r2SCAN+rVV10 predicts that amorphous Si32Ge25Se43 (remark: a learned potential made the glass; this method failed its lab check; its conductivities tend to be low) has a Allen-Feldman thermal conductivity (100 K) of 0.177 W/(m K), a Allen-Feldman thermal conductivity (150 K) of 0.195 W/(m K), a Allen-Feldman thermal conductivity (200 K) of 0.204 W/(m K), a Allen-Feldman thermal conductivity (250 K) of 0.209 W/(m K), a Allen-Feldman thermal conductivity (400 K) of 0.215 W/(m K) and a Allen-Feldman thermal conductivity (500 K) of 0.217 W/(m K).
r2SCAN+rVV10 predicts that a-Se$_{55}$Sb$_{40}$S$_5$ (remark: a learned potential made the glass; this method failed its lab check; its conductivities tend to be low) has a Allen-Feldman thermal conductivity (100 K) of 0.165 W/(m K), a Allen-Feldman thermal conductivity (150 K) of 0.177 W/(m K), a Allen-Feldman thermal conductivity (200 K) of 0.183 W/(m K), a Allen-Feldman thermal conductivity (250 K) of 0.185 W/(m K), a Allen-Feldman thermal conductivity (400 K) of 0.188 W/(m K) and a Allen-Feldman thermal conductivity (500 K) of 0.189 W/(m K).
r2SCAN+rVV10 gives a-TiO$_2$-Ta$_2$O$_5$ (molar ratio 75:25) (remark: a learned potential made the glass; this method failed its lab check; its conductivities tend to be low) a Allen-Feldman thermal conductivity (100 K) of 0.406 W/(m K), a Allen-Feldman thermal conductivity (150 K) of 0.577 W/(m K), a Allen-Feldman thermal conductivity (200 K) of 0.703 W/(m K), a Allen-Feldman thermal conductivity (250 K) of 0.796 W/(m K), a Allen-Feldman thermal conductivity (400 K) of 0.954 W/(m K) and a Allen-Feldman thermal conductivity (500 K) of 1.01 W/(m K).
r2SCAN+rVV10 predicts that a-Ge$_{38}$Se$_{36}$Sb$_{26}$ (remark: a learned potential made the glass; this method failed its lab check; its conductivities tend to be low) has a Allen-Feldman thermal conductivity (100 K) of 0.165 W/(m K), a Allen-Feldman thermal conductivity (150 K) of 0.175 W/(m K), a Allen-Feldman thermal conductivity (200 K) of 0.179 W/(m K), a Allen-Feldman thermal conductivity (250 K) of 0.180 W/(m K), a Allen-Feldman thermal conductivity (400 K) of 0.183 W/(m K) and a Allen-Feldman thermal conductivity (500 K) of 0.183 W/(m K).